Computed values

Formula, Case, Method, Remark, "Be 1s BE shift due to initial-state effects, relative to the perfect lattice [eV]", Screening contribution to the Be 1s binding-energy shift with respect to the pristine crystal [eV]
alpha-beryllium oxide, "V_Be–V_O pair, charge 0, atom: Be with 3 O at 1.54 to 1.56 Å, 2.0 Å from the defect", r2SCAN ΔSCF, "such values missed their lab check, which had only other elements; functionals differ on Be's initial-state shifts", 0.65, 0.24